First-principles data

According to r²SCAN, the (10-11) surface of Ba3CaSn2O6 [P-3m1] has a surface energy of 0.76 J/m2.

According to r²SCAN, orthorhombic Ta4InC2 [Cmcm, No. 63] has a calculated band gap of 0.00 eV.

According to HSEsol, Ag8In7TcTe8Se8 [C2] has a volume of 29.4 Å³/atom.

According to r²SCAN, HfTaMn [I4mm] has a formation energy of 0.01 eV/atom.